{"compound": "Mg3Y3PtPd2 (10-10) surface", "space_group": "No. 189", "system": "film thickness 19.0 Å", "method": "PET-OMat-S (machine-learned potential)", "surface energy [J/m2]": 1.00}
{"compound": "Mg2CdTe3", "space_group": "Cc", "method": "r²SCAN", "length of lattice vector a [angstrom]": 7.955, "lattice constant b [angstrom]": 13.78, "lattice parameter c [angstrom]": 7.958}